First-principles data

amorphous In-Ga-Zn oxide (In:Ga:Zn = 3:1:2), O atom (bonded to 1 In, 1 Ga and 1 Zn at 1.83 to 2.25 Å), defect-free, quenched sample 6
functional: DFT (r2SCAN)
remark: such values missed their lab check; a learned potential made the glass
¹⁷O QCC (C_Q): 5.26 MHz
EFG asymmetry parameter η: 0.81

amorphous In-Ga-Zn oxide (In:Ga:Zn = 5:1:3), O atom (bonded to 2 In, 1 Ga and 1 Zn; 2.65 Å from the defect) at an O vacancy (charge +2; the missing O was bonded to 3 In; nearest metals In at 2.1 Å, In at 2.4 Å, In at 2.5 Å, Ga at 3.1 Å and Zn at 3.5 Å)
functional: DFT (r2SCAN)
remark: such values missed their lab check; a learned potential made the glass
¹⁷O QCC (C_Q): 3.03 MHz
EFG asymmetry parameter η: 0.49

underdense amorphous InGaZnO4 of density 4.75 g/cm³, O atom (bonded to 2 Ga and 1 Zn; 3.09 Å from the defect) at interstitial H (charge -1; as H on metal; nearest metals In at 1.8 Å, Ga at 2.7 Å, Zn at 2.8 Å, Ga at 3.1 Å and In at 3.3 Å)
functional: LAK on r2SCAN geometries
remark: such values missed their lab check; a learned potential made the glass; usually not the lowest form at this charge
¹⁷O QCC (C_Q): 3.88 MHz

In-Ga-Zn oxide (amorphous, 1:2:1 metal atomic ratio), O atom (bonded to 2 In and 1 Ga; 2.70 Å from the defect) at interstitial H (charge -1; as a hydroxyl; nearest metals Ga at 2.5 Å, Ga at 2.6 Å, Ga at 2.6 Å, Ga at 2.6 Å and In at 2.6 Å)
functional: DFT (r2SCAN)
remark: such values missed their lab check; a learned potential made the glass; metals trap two of the electrons, and in HSE06 such forms are almost never as stable as charge +1
¹⁷O QCC (C_Q): 4.03 MHz
EFG asymmetry parameter η: 0.58

In-Ga-Zn oxide (amorphous, 10:1:1 metal atomic ratio), O atom (bonded to 3 In and 1 Zn at 2.12 to 2.32 Å), pristine, quenched model 1
functional: LAK on r2SCAN geometries
remark: such values missed their lab check; a learned potential made the glass; the sign means little, as η is near 1
¹⁷O QCC (C_Q): 2.12 MHz

amorphous In-Zn-O with In:Zn = 1:3, O atom (bonded to 1 In and 3 Zn at 1.98 to 2.12 Å), pristine, quenched model 4
functional: LAK on r2SCAN geometries
remark: such values missed their lab check; a learned potential made the glass; the sign means little, as η is near 1
¹⁷O QCC (C_Q): 1.20 MHz

amorphous Ga-Zn oxide (Ga:Zn = 1:5), O atom (bonded to 1 Ga and 2 Zn at 1.81 to 1.99 Å), defect-free, quenched sample 2
functional: LAK on r2SCAN geometries
remark: such values missed their lab check; a learned potential made the glass
¹⁷O QCC (C_Q): 3.21 MHz

In2O3 (amorphous), O atom (bonded to 3 In at 2.04 to 2.14 Å), pristine, quenched model 3
functional: r2SCAN with semicore states
remark: such values missed their lab check; a learned potential made the glass
¹⁷O QCC (C_Q): 5.05 MHz

amorphous In-Ga-Zn oxide (In:Ga:Zn = 2:2:1), O atom (bonded to 1 In and 2 Ga; 3.11 Å from the defect) at interstitial H (charge -1; as H on metal; nearest metals In at 1.8 Å, In at 1.9 Å, Ga at 2.7 Å, Ga at 3.2 Å and In at 3.4 Å)
functional: DFT (r2SCAN)
remark: such values missed their lab check; a learned potential made the glass; usually not the lowest form at this charge
¹⁷O QCC (C_Q): 5.90 MHz
EFG asymmetry parameter η: 0.15

In-Ga-Zn oxide (amorphous, 1:3:6 metal atomic ratio), O atom (bonded to 2 In and 2 Zn; 3.80 Å from the defect) at an O vacancy (charge +2; the missing O was bonded to 1 In and 3 Zn; nearest metals Zn at 2.2 Å, In at 2.4 Å, Zn at 2.8 Å, Ga at 3.0 Å and Zn at 3.0 Å)
functional: HSE06 on r2SCAN geometries
remark: such values missed their lab check; a learned potential made the glass
¹⁷O QCC (C_Q): 2.57 MHz

In-Ga-Zn oxide (amorphous, 4:1:1 metal atomic ratio), O atom (bonded to 1 In and 2 Zn; 3.17 Å from the defect) at interstitial H (charge -1; as H on metal; nearest metals Zn at 1.7 Å, In at 2.1 Å, Ga at 2.2 Å, In at 3.2 Å and In at 3.7 Å)
functional: LAK on r2SCAN geometries
remark: such values missed their lab check; a learned potential made the glass; usually not the lowest form at this charge; includes a lasting rearrangement of the glass
¹⁷O QCC (C_Q): 3.41 MHz

In-Ga-Zn oxide (amorphous, 1:3:2 metal atomic ratio), O atom (bonded to 2 Ga and 1 Zn at 1.85 to 2.05 Å), pristine, quenched model 3
functional: LAK on r2SCAN geometries
remark: such values missed their lab check; a learned potential made the glass
¹⁷O QCC (C_Q): 3.58 MHz

amorphous In-Zn oxide (In:Zn = 2:1), O atom (bonded to 4 In; 2.95 Å from the defect) at an O vacancy holding one H (charge -1; as H on metal; the missing O was bonded to 3 In; nearest metals In at 1.5 Å, In at 2.1 Å, In at 2.4 Å, Zn at 2.4 Å and In at 3.6 Å)
functional: HSE06 on r2SCAN geometries
remark: such values missed their lab check; a learned potential made the glass; it may ionize in a larger cell; metals trap two of the electrons, and in HSE06 such forms are almost never as stable as charge +1; includes a lasting rearrangement of the glass
¹⁷O QCC (C_Q): -2.18 MHz

In-Ga-Zn oxide (amorphous, 1:1:4 metal atomic ratio), O atom (bonded to 4 Zn; 3.37 Å from the defect) at interstitial H (charge -1; as a hydroxyl; nearest metals Zn at 2.5 Å, Zn at 2.5 Å, Zn at 2.5 Å, Zn at 2.6 Å and Zn at 3.1 Å)
functional: LAK on r2SCAN geometries
remark: such values missed their lab check; a learned potential made the glass; metals trap two of the electrons, and in HSE06 such forms are almost never as stable as charge +1; the sign means little, as η is near 1
¹⁷O QCC (C_Q): 2.14 MHz

In-Ga-Zn oxide (amorphous, 4:2:3 metal atomic ratio), O atom (of a hydroxyl; neighbours Zn at 2.02 Å (which has 4 O), Zn at 2.05 Å (4 O), In at 2.30 Å (6 O); H at 0.993 Å; 0.99 Å from the defect) at interstitial H (charge +1; as a hydroxyl; nearest metals Zn at 2.3 Å, Zn at 2.4 Å, In at 2.7 Å, In at 2.8 Å and Ga at 2.9 Å)
functional: DFT (r2SCAN)
remark: such values missed their lab check; a learned potential made the glass; the structure isn't a minimum in HSE06; includes a lasting rearrangement of the glass
¹⁷O QCC (C_Q): -3.79 MHz
EFG asymmetry parameter η: 0.58

amorphous In-Ga-O with In:Ga = 3:1, O atom (bonded to 2 In and 1 Ga; 2.67 Å from the defect) at interstitial H (charge +1; as a hydroxyl; nearest metals In at 2.7 Å, In at 2.8 Å, In at 2.8 Å, In at 3.0 Å and In at 3.0 Å)
functional: LAK on r2SCAN geometries
remark: such values missed their lab check; a learned potential made the glass; includes a lasting rearrangement of the glass
¹⁷O QCC (C_Q): 4.43 MHz

amorphous In-Ga-Zn oxide (In:Ga:Zn = 2:1:2), O atom (bonded to 2 In and 1 Zn at 2.00 to 2.09 Å), defect-free, quenched sample 3
functional: DFT (r2SCAN)
remark: such values missed their lab check; a learned potential made the glass
¹⁷O QCC (C_Q): 4.63 MHz
EFG asymmetry parameter η: 0.87

amorphous In-Ga-Zn oxide (In:Ga:Zn = 5:1:6), O atom (bonded to 1 Ga and 3 Zn at 1.83 to 2.14 Å), defect-free, quenched sample 1
functional: DFT (r2SCAN)
remark: such values missed their lab check; a learned potential made the glass
¹⁷O QCC (C_Q): -2.70 MHz
EFG asymmetry parameter η: 0.70

amorphous In-Ga-O with In:Ga = 1:5, O atom (bonded to 3 Ga at 1.81 to 1.93 Å) (the higher in coupling of 2 such), pristine, quenched model 2
functional: LAK on r2SCAN geometries
remark: such values missed their lab check; a learned potential made the glass
¹⁷O QCC (C_Q): 4.85 MHz

amorphous Ga2O3, O atom (bonded to 3 Ga at 1.86 to 1.91 Å), defect-free, quenched sample 3
functional: HSE06 on r2SCAN geometries
remark: such values missed their lab check; a learned potential made the glass
¹⁷O QCC (C_Q): 6.53 MHz

amorphous In-Zn-O with In:Zn = 1:5, O atom (bonded to 4 Zn; 2.38 Å from the defect) at interstitial H (charge +1; as a hydroxyl; nearest metals Zn at 2.3 Å, Zn at 2.4 Å, Zn at 2.4 Å, Zn at 2.5 Å and Zn at 2.9 Å)
functional: DFT (r2SCAN)
remark: such values missed their lab check; a learned potential made the glass; includes a lasting rearrangement of the glass; the sign means little, as η is near 1
¹⁷O QCC (C_Q): -1.99 MHz
EFG asymmetry parameter η: 0.97

amorphous In-Zn-O with In:Zn = 1:1, O atom (bonded to 3 In and 1 Zn; 2.53 Å from the defect) at interstitial H (charge -1; as H on metal; nearest metals In at 1.8 Å, Zn at 1.9 Å, In at 2.5 Å, In at 2.8 Å and Zn at 2.8 Å)
functional: LAK on r2SCAN geometries
remark: such values missed their lab check; a learned potential made the glass; usually not the lowest form at this charge
¹⁷O QCC (C_Q): 1.07 MHz

amorphous In-Zn-O with In:Zn = 1:2, O atom (neighbours Zn at 1.93 Å (which has 4 O), Zn at 2.00 Å (4 O), Zn at 2.17 Å (4 O), In at 2.23 Å (4 O); 2.59 Å from the defect) at interstitial H (charge -1; as H on metal; nearest metals Zn at 1.6 Å, In at 1.9 Å, Zn at 2.7 Å, Zn at 2.8 Å and Zn at 2.8 Å)
functional: HSE06 on r2SCAN geometries
remark: such values missed their lab check; a learned potential made the glass; the structure isn't a minimum in HSE06; usually not the lowest form at this charge
¹⁷O QCC (C_Q): 1.12 MHz
EFG asymmetry parameter η: 0.69

In-Ga-Zn oxide (amorphous, 2:1:1 metal atomic ratio), O atom (bonded to 2 In, 1 Ga and 1 Zn; 3.82 Å from the defect) at interstitial H (charge -1; as a hydroxyl; nearest metals Zn at 2.1 Å, Zn at 2.3 Å, Ga at 2.3 Å, In at 2.7 Å and In at 3.0 Å)
functional: DFT (r2SCAN)
remark: such values missed their lab check; a learned potential made the glass; it may ionize in a larger cell; metals trap two of the electrons, and in HSE06 such forms are almost never as stable as charge +1
¹⁷O QCC (C_Q): 3.22 MHz
EFG asymmetry parameter η: 0.13